DFT results

[r2SCAN] Si dangling bond (backed by three O) with added NH2 near the interface of SiO2 on Si(110), d_int = 4.3 Å (in a-SiO₂, from interface #2) (remark: one site in one model; shallow levels aren't counted; a lower structure may be missing): stable charge state throughout the Si band gap = 0.00 e
[r2SCAN] a regular Hf atom (as a self-trapping site) near the interface of HfO2/SiO2 on Si(001), 0.7 Å into the amorphous SiO2 from interface 2, the first interface of SiO2 with HfO2, at a site bonded to 5 O (remark: one site in one model; shallow levels aren't counted): stable charge state throughout the Si band gap = 0.00 e